First-principles data

Compound, Case, Functional, Remark, Reaction energy (from the separated reactants to the separated products) [eV], "Reaction energy (from the separated reactants to the separated products, at the best site found) [eV]", "Reaction energy (from the separated reactants to the adsorbed products, before desorption) [eV]", Desorption energy of the gaseous product [eV]
α-cristobalite SiO2(101) with 4.9 single silanols per nm², "reaction Hf-O-H* + ZrCl4 → Hf-O-ZrCl3* + HCl (next cycle's ligand exchange; following O-H* + HfCl4 → O-HfCl3* + HCl and then O-HfCl3* + H2O → O-HfCl2(OH)* + HCl and then O-HfCl2(OH)* + H2O → O-HfCl(OH)2* + HCl and then O-HfCl(OH)2* + H2O → O-Hf(OH)3* + HCl; the grafted Hf is bonded to one O and one OH of the surface), 1.63 nm² cell", r2SCAN+rVV10, not checked against measurements, -0.51, -0.68, -0.78, 0.27